Simulation summary

wurtzite GaN in P63mc, Mn on Ga's site next to a vacancy of Ga, charge 0, spin 5/2, about Cs symmetry, nucleus: Ga with 4 N at 1.93 to 1.95 Å, 3.21 Å from the atom with the most spin, mean of 2 alike; PBEsol on HSE06 geometries (remark: may be spin-contaminated; not a gapped ground state in this method); C$_{Q}$(⁶⁹Ga) 2.84 MHz; net spin within the atom's Voronoi cell 0.016 electrons